First-principles data

Crystal, Symmetry, System, Functional, Surface energy per unit area [J m-2]
FeB-type TiSi(010) slab, "Pnma, no. 62", 5.4 Å film, PBEsol, 2.2